DFT results

crystal	symmetry	case	theory	remark	result
BeZnSe2	P3m1, trigonal	uniaxial strain ε = -3% along [0001]	TASK	-	computed E_g^dir 3.979 eV
Li2CdSnBr6	R3	-	M06-SX	-	computed E_g^dir 3.809 eV
BeZn3S4	P3m1, trigonal	-	GLLB-SC	-	computed E_g^dir 4.267 eV
CaAlGa3O7	P1, triclinic	uniaxial strain ε = +1% along [010]	hybrid DFT (HSE06)	-	computed E_g^dir 4.764 eV; strain energy E_s 0.354 meV per atom; uniaxial tensile stress (negative in compression) 0.739 GPa
Au2CdZn3AlGaS8	P1, triclinic	-	hybrid DFT (HSE06)	-	computed E_g^dir 2.382 eV
SrPtWO6	P312	-	r2SCAN+D3(BJ)-ATM	-	computed E_g^dir 2.287 eV
Rb2NaInBr4	P2/m, monoclinic	-	TASK	-	computed E_g^dir 4.729 eV
MgCd2PbSSe3	Pm	-	optB88-vdW	-	computed E_g^dir 1.214 eV
PNO2F6	C2/m, monoclinic	under an applied pressure of 3 GPa	r2SCAN+rVV10	-	computed E_g^dir 4.439 eV
ordered In1.5Al0.5S3	Cm, monoclinic	-	DFT-LDA	-	computed E_g^dir 0.838 eV
Na2HgSe2	I4/mmm, tetragonal	biaxial ε_∥ = -1.6%, (001) plane	evGW0@PBEsol	-	computed E_g^dir 3.006 eV
K2Cu2SeTe	P-6m2, hexagonal	-	WC	doubtful: the gap is so narrow that the bands may be crossed or inverted	computed E_g^dir 0.083 eV
K2PdO2	Cmc21, orthorhombic	-	DD-RSH-CAM	-	computed E_g^dir 5.429 eV
Zr2Ir2BiSb	P-4m2, tetragonal	-	B3PW91	-	computed E_g^dir 1.962 eV
Ag2PtF6	R-3, rhombohedral	+0.75% [1-100]/[0001] shear strain	DD-r2SCANH	-	computed E_g^dir 6.232 eV
Be2Cd2ZnHgS6	Cm	+1.5% shear strain between [100] and [010]	hybrid DFT (HSE06)	-	computed E_g^dir 2.354 eV